Calculated properties

Task: estimate the hybrid DFT (HSE06) result for an As atom (bonded to 2 Ga at 2.44 to 2.48 Å and 2 In at 2.60 to 2.64 Å; 2.1 Å into the In0.5Ga0.5As from the interface) in a stack of Al2O3 on cation-terminated In0.5Ga0.5As(001) (remark: one small model of the interface; the alloy is an ordered stand-in).
Answer: IAO partial charge on As in the ground state -0.21 e